First-principles data

amorphous In-Ga-Zn oxide (In:Ga:Zn = 1:4:1), O atom (bonded to 2 In and 1 Ga; 4.00 Å from the defect) at an O vacancy (charge 0; the missing O was bonded to 1 In and 2 Ga; nearest metals Ga at 1.3 Å, In at 1.9 Å, Ga at 2.0 Å, Zn at 3.3 Å and Ga at 3.4 Å) by r²SCAN (remark: such values missed their lab check; a learned potential made the glass) => ¹⁷O NMR quadrupolar coupling parameter C_Q 5.90 MHz, asymmetry parameter of the nuclear quadrupole interaction 0.36
amorphous indium gallium oxide with an atomic In:Ga ratio of 1:2, O atom (bonded to 2 In and 2 Ga; 3.37 Å from the defect) at interstitial H (charge +1; as a hydroxyl; nearest metals Ga at 2.3 Å, In at 2.6 Å, In at 2.6 Å, Ga at 2.7 Å and Ga at 2.7 Å) by r²SCAN (remark: such values missed their lab check; a learned potential made the glass) => ¹⁷O NMR quadrupolar coupling parameter C_Q 2.67 MHz, asymmetry parameter of the nuclear quadrupole interaction 0.86
amorphous indium zinc oxide with an atomic In:Zn ratio of 1:3, O atom (bonded to 1 In and 3 Zn at 1.92 to 2.20 Å), undefected host, quenched structure no. 6 by r2SCAN with semicore states (remark: such values missed their lab check; a learned potential made the glass) => ¹⁷O NMR quadrupolar coupling parameter C_Q 2.87 MHz
amorphous indium gallium zinc oxide with an atomic ratio of In:Ga:Zn = 3:2:1, O atom (bonded to 3 In and 1 Zn; 2.55 Å from the defect) at an O vacancy holding one H (charge +1; as H on metal; the missing O was bonded to 2 In and 1 Ga; nearest metals In at 1.9 Å, In at 2.1 Å, Ga at 2.7 Å, Ga at 3.1 Å and Ga at 3.4 Å) by LAK on r2SCAN geometries (remark: such values missed their lab check; a learned potential made the glass; the sign means little, as η is near 1) => ¹⁷O NMR quadrupolar coupling parameter C_Q -2.14 MHz
amorphous indium gallium zinc oxide with an atomic ratio of In:Ga:Zn = 4:1:1, O atom (bonded to 3 In; 3.08 Å from the defect) at an O vacancy with one H 3.7 Å away (charge -1; as H on metal; the missing O was bonded to 4 In; the metals nearest to the vacant site are Ga at 1.7 Å, In at 1.7 Å, In at 1.8 Å, In at 3.2 Å and Zn at 3.6 Å) by HSE06 on r2SCAN geometries (remark: such values missed their lab check; a learned potential made the glass; it may ionize in a larger cell; metals trap two of the electrons, and in HSE06 such forms are almost never as stable as charge +1) => ¹⁷O NMR quadrupolar coupling parameter C_Q 4.42 MHz
amorphous indium gallium zinc oxide with an atomic ratio of In:Ga:Zn = 3:1:1, O atom (bonded to 2 In, 1 Ga and 1 Zn; 2.65 Å from the defect) at an O vacancy holding one H (charge +1; as H on metal; the missing O was bonded to 1 In and 2 Ga; nearest metals Ga at 1.9 Å, Ga at 2.2 Å, In at 2.8 Å, In at 3.4 Å and In at 3.5 Å) by LAK on r2SCAN geometries (remark: such values missed their lab check; a learned potential made the glass) => ¹⁷O NMR quadrupolar coupling parameter C_Q -2.42 MHz
InGaZnO₄ quenched into the amorphous state at 3 K ps⁻¹, O atom (bonded to 2 Ga and 1 Zn; 3.51 Å from the defect) at interstitial H (charge -1; as H on metal; nearest metals In at 1.8 Å, Zn at 2.5 Å, Ga at 2.9 Å, In at 3.1 Å and Ga at 3.1 Å) by r²SCAN (remark: such values missed their lab check; a learned potential made the glass; usually not the lowest form at this charge; includes a lasting rearrangement of the glass) => ¹⁷O NMR quadrupolar coupling parameter C_Q 5.40 MHz, asymmetry parameter of the nuclear quadrupole interaction 0.04
amorphous indium gallium zinc oxide with an atomic ratio of In:Ga:Zn = 2:1:1, O atom (bonded to 4 In; 3.34 Å from the defect) at an O vacancy holding one H (charge -1; as H on metal; the missing O was bonded to 1 In, 2 Ga and 1 Zn; nearest metals Ga at 1.6 Å, Ga at 1.6 Å, Zn at 2.1 Å, In at 2.1 Å and In at 3.7 Å) by LAK on r2SCAN geometries (remark: such values missed their lab check; a learned potential made the glass; it may ionize in a larger cell; metals trap two of the electrons, and in HSE06 such forms are almost never as stable as charge +1) => ¹⁷O NMR quadrupolar coupling parameter C_Q -2.35 MHz
amorphous indium gallium oxide with an atomic In:Ga ratio of 1:5, O atom (of a hydroxyl; neighbours Ga at 1.92 Å (which has 5 O), In at 2.12 Å (5 O); H at 0.968 Å; 0.97 Å from the defect) at an O vacancy holding two H (charge +2; as one H on metal and a hydroxyl; the missing O was bonded to 3 Ga; nearest metals Ga at 1.9 Å, Ga at 1.9 Å, Ga at 3.1 Å, Ga at 3.8 Å and Ga at 3.9 Å) by HSE06 on r2SCAN geometries (remark: such values missed their lab check; a learned potential made the glass; the sign means little, as η is near 1) => ¹⁷O NMR quadrupolar coupling parameter C_Q -5.89 MHz, asymmetry parameter of the nuclear quadrupole interaction 0.98
amorphous indium gallium oxide with an atomic In:Ga ratio of 2:1, O atom (bonded to 3 Ga; 2.76 Å from the defect) at an O vacancy holding one H (charge +1; as H on metal; the missing O was bonded to 2 In and 2 Ga; nearest metals Ga at 1.8 Å, Ga at 2.6 Å, In at 2.7 Å, Ga at 3.5 Å and Ga at 3.5 Å) by LAK on r2SCAN geometries (remark: such values missed their lab check; a learned potential made the glass; includes a lasting rearrangement of the glass) => ¹⁷O NMR quadrupolar coupling parameter C_Q 4.52 MHz
amorphous indium gallium zinc oxide with an atomic ratio of In:Ga:Zn = 2:1:3, O atom (neighbours Zn at 1.85 Å (which has 4 O), Zn at 1.94 Å (5 O), In at 2.16 Å (4 O); 3.3 Å from the defect) at an O vacancy holding one H (charge -1; as H on metal; the missing O was bonded to 3 In; nearest metals In at 2.1 Å, In at 2.6 Å, In at 2.6 Å, Ga at 2.6 Å and Ga at 3.1 Å) by r²SCAN (remark: such values missed their lab check; a learned potential made the glass; the structure isn't a minimum in HSE06; it may ionize in a larger cell; metals trap two of the electrons, and in HSE06 such forms are almost never as stable as charge +1) => ¹⁷O NMR quadrupolar coupling parameter C_Q 4.08 MHz, asymmetry parameter of the nuclear quadrupole interaction 0.74
amorphous gallium zinc oxide with an atomic Ga:Zn ratio of 1:5, O atom (bonded to 4 Zn at 1.94 to 2.12 Å), undefected host, quenched structure no. 6 by r2SCAN with semicore states (remark: such values missed their lab check; a learned potential made the glass; the sign means little, as η is near 1) => ¹⁷O NMR quadrupolar coupling parameter C_Q 1.45 MHz
amorphous indium gallium zinc oxide with an atomic ratio of In:Ga:Zn = 1:2:1, O atom (bonded to 2 In, 1 Ga and 1 Zn; 3.03 Å from the defect) at interstitial H (charge -1; as a hydroxyl; nearest metals Ga at 2.5 Å, Ga at 2.5 Å, Ga at 2.8 Å, In at 2.8 Å and In at 3.0 Å) by r²SCAN (remark: such values missed their lab check; a learned potential made the glass; it may ionize in a larger cell; metals trap two of the electrons, and in HSE06 such forms are almost never as stable as charge +1; includes a lasting rearrangement of the glass) => ¹⁷O NMR quadrupolar coupling parameter C_Q -1.79 MHz, asymmetry parameter of the nuclear quadrupole interaction 0.66
amorphous gallium zinc oxide with an atomic Ga:Zn ratio of 2:1, O atom (bonded to 2 Ga and 1 Zn; 2.95 Å from the defect) at an O vacancy (charge +2; the missing O was bonded to 3 Ga; nearest metals Ga at 2.3 Å, Ga at 2.4 Å, Ga at 2.7 Å, Zn at 2.9 Å and Ga at 3.1 Å) by LAK on r2SCAN geometries (remark: such values missed their lab check; a learned potential made the glass; includes a lasting rearrangement of the glass) => ¹⁷O NMR quadrupolar coupling parameter C_Q 5.03 MHz
Ga₂O₃ in the amorphous state, O atom (bonded to 3 Ga; 3.67 Å from the defect) at an O vacancy holding one H (charge -1; as H on metal; the missing O was bonded to 3 Ga; nearest metals Ga at 1.5 Å, Ga at 1.8 Å, Ga at 2.2 Å, Ga at 3.3 Å and Ga at 3.4 Å) by LAK on r2SCAN geometries (remark: such values missed their lab check; a learned potential made the glass; metals trap two of the electrons) => ¹⁷O NMR quadrupolar coupling parameter C_Q -5.35 MHz
amorphous indium zinc oxide with an atomic In:Zn ratio of 1:2, O atom (bonded to 4 Zn at 1.94 to 1.99 Å), undefected host, quenched structure no. 5 by r2SCAN with semicore states (remark: such values missed their lab check; a learned potential made the glass) => ¹⁷O NMR quadrupolar coupling parameter C_Q 1.67 MHz
amorphous In-Ga-Zn oxide (In:Ga:Zn = 2:3:1), O atom (bonded to 2 In, 1 Ga and 1 Zn at 1.89 to 2.27 Å), defect-free, quenched sample 6 by r2SCAN with semicore states (remark: such values missed their lab check; a learned potential made the glass) => ¹⁷O NMR quadrupolar coupling parameter C_Q -3.16 MHz
amorphous gallium zinc oxide with an atomic Ga:Zn ratio of 1:1, O atom (bonded to 1 Ga and 2 Zn; 2.80 Å from the defect) at interstitial H (charge -1; as H on metal; nearest metals Ga at 1.6 Å, Zn at 2.2 Å, Ga at 2.5 Å, Zn at 2.9 Å and Zn at 3.0 Å) by LAK on r2SCAN geometries (remark: such values missed their lab check; a learned potential made the glass; usually not the lowest form at this charge) => ¹⁷O NMR quadrupolar coupling parameter C_Q 4.92 MHz
amorphous indium gallium oxide with an atomic In:Ga ratio of 3:1, O atom (bonded to 2 In and 1 Ga at 1.85 to 2.09 Å), undefected host, quenched structure no. 7 by LAK on r2SCAN geometries (remark: such values missed their lab check; a learned potential made the glass) => ¹⁷O NMR quadrupolar coupling parameter C_Q -3.53 MHz
amorphous indium gallium zinc oxide with an atomic ratio of In:Ga:Zn = 5:1:6, O atom (bonded to 1 In, 1 Ga and 1 Zn; 3.03 Å from the defect) at an O vacancy holding one H (charge +1; as H on metal; the missing O was bonded to 2 In and 2 Zn; nearest metals Zn at 2.0 Å, In at 2.1 Å, In at 2.1 Å, Ga at 3.7 Å and Ga at 3.7 Å) by LAK on r2SCAN geometries (remark: such values missed their lab check; a learned potential made the glass; includes a lasting rearrangement of the glass) => ¹⁷O NMR quadrupolar coupling parameter C_Q 3.26 MHz
amorphous indium zinc oxide with an atomic In:Zn ratio of 2:1, O atom (bonded to 2 In and 2 Zn; 2.90 Å from the defect) at interstitial H (charge +1; as a hydroxyl; nearest metals In at 2.6 Å, In at 2.6 Å, In at 2.6 Å, In at 2.7 Å and Zn at 2.8 Å) by HSE06 on r2SCAN geometries (remark: such values missed their lab check; a learned potential made the glass; includes a lasting rearrangement of the glass) => ¹⁷O NMR quadrupolar coupling parameter C_Q -3.63 MHz
amorphous indium gallium zinc oxide with an atomic ratio of In:Ga:Zn = 10:1:1, O atom (bonded to 4 In at 2.12 to 2.30 Å), undefected host, quenched structure no. 6 by r2SCAN with semicore states (remark: such values missed their lab check; a learned potential made the glass) => ¹⁷O NMR quadrupolar coupling parameter C_Q -1.60 MHz
In₂O₃ in the amorphous state, O atom (bonded to 4 In; 2.30 Å from the defect) at an O vacancy holding one H (charge +1; as H on metal; the missing O was bonded to 4 In; nearest metals In at 1.9 Å, In at 2.2 Å, In at 2.2 Å, In at 2.7 Å and In at 3.4 Å) by LAK on r2SCAN geometries (remark: such values missed their lab check; a learned potential made the glass) => ¹⁷O NMR quadrupolar coupling parameter C_Q 1.91 MHz
amorphous gallium zinc oxide with an atomic Ga:Zn ratio of 5:1, O atom (bonded to 2 Ga and 1 Zn; 1.62 Å from the defect) at interstitial H (charge +1; as a hydroxyl; nearest metals Ga at 2.4 Å, Ga at 2.4 Å, Ga at 2.6 Å, Zn at 2.7 Å and Zn at 3.1 Å) by r²SCAN (remark: such values missed their lab check; a learned potential made the glass) => ¹⁷O NMR quadrupolar coupling parameter C_Q 3.46 MHz, asymmetry parameter of the nuclear quadrupole interaction 0.61
amorphous In-Ga oxide (In:Ga = 1:1), O atom (bonded to 2 In and 1 Ga at 1.88 to 2.32 Å), defect-free, quenched sample 7 by r2SCAN with semicore states (remark: such values missed their lab check; a learned potential made the glass) => ¹⁷O NMR quadrupolar coupling parameter C_Q 7.24 MHz
amorphous indium zinc oxide with an atomic In:Zn ratio of 1:5, O atom (bonded to 4 Zn at 1.97 to 1.99 Å), undefected host, quenched structure no. 3 by r2SCAN with semicore states (remark: such values missed their lab check; a learned potential made the glass) => ¹⁷O NMR quadrupolar coupling parameter C_Q 1.11 MHz
amorphous indium zinc oxide with an atomic In:Zn ratio of 5:1, O atom (bonded to 4 In; 2.68 Å from the defect) at interstitial H (charge +1; as a hydroxyl; nearest metals In at 2.6 Å, In at 2.8 Å, In at 2.9 Å, In at 2.9 Å and In at 3.1 Å) by LAK on r2SCAN geometries (remark: such values missed their lab check; a learned potential made the glass) => ¹⁷O NMR quadrupolar coupling parameter C_Q 3.09 MHz